We ran r²SCAN on MgHf3N4 (I4/mmm) and found that its crystal density is 11.34 g/cm³, its energy above the convex hull of competing phases is 15 meV atom⁻¹, its energy of cohesion is 6.81 eV per atom and its DOS(E$_F$) is 0.20 per eV per atom.